DFT results

Calculations on the (101) surface of CaCu4Zn4 (space group I4/m) (7.6 Å film) with HSE03 (remark: doubtful) yield a N(E) within ~0.2 eV of E_F of 0.367 states/eV per atom. Calculations on Ni2Zn2Ge (nickel zinc germanide) (space group P-3m1) with GGA-PBEsol yield a N(E) within ~0.2 eV of E_F of 0.430 states/eV per atom, a Voigt–Reuss–Hill shear modulus of 61.80 GPa, a VRH-averaged elastic modulus E of 161.8 GPa, an elastic constant C11 of 233.6 GPa, an elastic constant C12 of 116.0 GPa and an elastic constant C13 of 80.89 GPa. Calculations on the (1 0 0) face of intermetallic NbRhPtCu (space group I-4m2) (5.9 Å thick film) with HSE06 yield a N(E) within ~0.2 eV of E_F of 0.714 states/eV per atom. With r²SCAN, we obtain for intermetallic Sc5PdGa4 (space group P4/mmm) a N(E) within ~0.2 eV of E_F of 0.389 states/eV per atom. With r²SCAN+SOC, we obtain for the (1 0 0) face of intermetallic V7W2Mo2 (space group C2/m) (10.8 Å thick film) a N(E) within ~0.2 eV of E_F of 1.063 states/eV per atom. Calculations on a (0001)-oriented film of intermetallic Fe7Ni2 (~7 Å thick ({111} of the parent cubic lattice), outermost Fe replaced by Mn) with HISS yield a N(E) within ~0.2 eV of E_F of 0.224 states/eV per atom, a spin polarisation near the Fermi level of 9.52 % and a largest local magnetic moment (spin contribution) of 4.452 Bohr magnetons. With r²SCAN, we obtain for a (100) film of Ta8Pd (about 10 Å thick, with V for the outermost Ta) a N(E) within ~0.2 eV of E_F of 1.105 states/eV per atom, a spin polarisation near the Fermi level of 14.69 % and a largest local magnetic moment (spin contribution) of 2.328 Bohr magnetons. With r²SCAN, we obtain for Ti6N2O (space group P-31m) a N(E) within ~0.2 eV of E_F of 0.740 states/eV per atom. With r²SCAN+D3(BJ), we obtain for intermetallic Mg8Ga (space group I4/mmm) a N(E) within ~0.2 eV of E_F of 0.344 states/eV per atom. With GGA-PBEsol, we obtain for Ba4TeI4 (space group C2/m) a N(E) within ~0.2 eV of E_F of 0.420 states/eV per atom, a Voigt–Reuss–Hill shear modulus of 8.34 GPa, a VRH-averaged elastic modulus E of 21.02 GPa, an isotropic Poisson ratio (VRH) of 0.261, a v_L (polycrystal) of 2.277 km/s and an isotropic aggregate V_S of 1.295 km/s. Calculations on Hf2Ta2C3 (hafnium tantalum carbide) (space group C2/m) with r²SCAN yield a N(E) within ~0.2 eV of E_F of 0.276 states/eV per atom. Calculations on the (10-10) surface of Hf6AlAs2 (space group P-62m) (18.8 Å film) with TM yield a N(E) within ~0.2 eV of E_F of 0.679 states/eV per atom. With GGA-PBEsol, we obtain for a (010)-oriented film of intermetallic TiCoAl4 (~10 Å thick, indexed on the ordered crystal's axes, outermost Al replaced by Si) a N(E) within ~0.2 eV of E_F of 0.632 states/eV per atom. With r²SCAN, we obtain for a (100)-oriented film of Mo2CoB2 (molybdenum cobalt boride) (thickness ≈ 11 Å, Ni substituted for the outermost Co) a N(E) within ~0.2 eV of E_F of 0.610 states/eV per atom. With GGA-PBEsol, we obtain for the (1 1 0) face of intermetallic Ti3WIr2 (space group P4/mmm) (8.8 Å thick film) a N(E) within ~0.2 eV of E_F of 0.919 states/eV per atom. With r²SCAN, we obtain for the (1 0 1) face of intermetallic Pd2CuAl3 (space group P4/mmm) (8.6 Å thick film) a N(E) within ~0.2 eV of E_F of 0.399 states/eV per atom. With HSE06, we obtain for the (1 0 0) face of intermetallic YNiZn3 (space group P21/m) (12.1 Å thick film) a N(E) within ~0.2 eV of E_F of 0.471 states/eV per atom. With r²SCAN, we obtain for intermetallic Ag2In3Sn2 (space group C2/m) (remark: doubtful) a N(E) within ~0.2 eV of E_F of 0.338 states/eV per atom. With mTASK, we obtain for the (1 1 1) face of Mg6Bi2N (magnesium bismuth nitride) (space group Fm-3m) (20.8 Å thick film) a N(E) within ~0.2 eV of E_F of 0.151 states/eV per atom. Calculations on the (1 1 0) face of intermetallic Ti8Ir2Ga (space group C2/m) (8.2 Å thick film) with r²SCAN yield a N(E) within ~0.2 eV of E_F of 1.016 states/eV per atom. Calculations on the (1 0 1) face of intermetallic RuCu2Al3 (space group P4/mmm) (14.2 Å thick film) with LDA yield a N(E) within ~0.2 eV of E_F of 0.336 states/eV per atom. Calculations on the (1 0 0) face of intermetallic NiBi (space group Cmcm) (9.2 Å thick film) with HSE06 (remark: doubtful) yield a N(E) within ~0.2 eV of E_F of 0.380 states/eV per atom. Calculations on Fe8Pt (space group I4/mmm) with vdW-DF2 yield a N(E) within ~0.2 eV of E_F of 1.053 states/eV per atom, a spin polarisation near the Fermi level of 16.95 % and a largest local magnetic moment (spin contribution) of 2.285 Bohr magnetons. Calculations on Nb2MnSi2 (space group P4/mbm) with r²SCAN (remark: not the ground state) yield a N(E) within ~0.2 eV of E_F of 0.387 states/eV per atom, a spin polarisation near the Fermi level of 42.41 % and a largest local magnetic moment (spin contribution) of 3.460 Bohr magnetons. Calculations on a sheet of VSe5 (space group Cmcm) (2 layers) with r²SCAN+D3(BJ) (remark: doubtful: the k-mesh, or the interpolation on it, may be too coarse) yield a N(E) within ~0.2 eV of E_F of 0.088 states/eV per atom. With optPBE-vdW, we obtain for the (11-20) surface of BaCaZn2Sn2 (space group P-3m1) (7.0 Å film) a N(E) within ~0.2 eV of E_F of 0.477 states/eV per atom. Calculations on the (1 0 0) face of intermetallic TaWMo2 (space group Immm) (11.1 Å thick film) with r²SCAN yield a N(E) within ~0.2 eV of E_F of 0.743 states/eV per atom. Calculations on the (100) surface of Ni4CuSn (space group C2/m) (11.5 Å film) with GGA-PBEsol yield a N(E) within ~0.2 eV of E_F of 1.118 states/eV per atom. With HISS+SOC, we obtain for a (101)-oriented film of intermetallic Ca5Ag4Zn (~7 Å thick ({510} of the parent cubic lattice), outermost Ag replaced by Au) a N(E) within ~0.2 eV of E_F of 0.444 states/eV per atom. Calculations on the (11-20) face of ordered W0.25Mo0.75Ru (space group P-6m2) (4.1 Å thick film) with GGA-PBEsol yield a N(E) within ~0.2 eV of E_F of 1.295 states/eV per atom. Calculations on the (10-11) face of intermetallic Au6CuSn12 (space group R-3) (7.7 Å thick film) with optB86b-vdW yield a N(E) within ~0.2 eV of E_F of 0.417 states/eV per atom. Calculations on Ti4Mo3 (space group C2/m) with HSE06 yield a N(E) within ~0.2 eV of E_F of 0.878 states/eV per atom.